First-principles data

formula, space group, theory, result
Ti-Fe-Pd compound TiFePd2, "P4/mmm, #123", r²SCAN, "resistivity × MFP, worst axis 14.7 ×10⁻¹⁶ Ω m²; current spin polarization -45 %"
Ti4MnRh5, P4/mmm, r²SCAN, Bader volume averaged over Ti sites 9.4 Å3; Bader volume averaged over Mn sites 11.3 Å3; Bader volume averaged over Rh sites 19.5 Å3
La(SeO3)Cl, Pnma, r²SCAN, lanthanum 5d occupation number per atom 1.1; normalized first moment of the occupied La 5d projected density of states about the VBM -2.40 eV; lanthanum 4f occupation number per atom 0.2; normalized first moment of the occupied La 4f projected density of states about the VBM -1.50 eV; selenium 4p occupation number per atom 2.1; normalized first moment of the occupied Se 4p projected density of states about the VBM -4.38 eV
Gd-Ni-In compound Gd2Ni2In, "Cmmm, #65", r²SCAN, g(E_F) 0.60 per eV per atom